DFT results

When holes in ZnAlAsS in R3m is calculated with r²SCAN + spin-orbit coupling, the peak relaxation-time-normalized power factor at 300 K is 7.0 ×10¹⁰ W/(m K² s), the peak relaxation-time-normalized power factor at 600 K is 22 ×10¹⁰ W/(m K² s) and the peak relaxation-time-normalized power factor at 900 K is 40 ×10¹⁰ W/(m K² s). We ran r²SCAN + spin-orbit coupling on n-type carriers in CsBiO2 in C2/c and found that its peak relaxation-time-normalized power factor at 300 K is 9.8 ×10¹⁰ W/(m K² s), its peak relaxation-time-normalized power factor at 600 K is 25 ×10¹⁰ W/(m K² s) and its peak relaxation-time-normalized power factor at 900 K is 37 ×10¹⁰ W/(m K² s).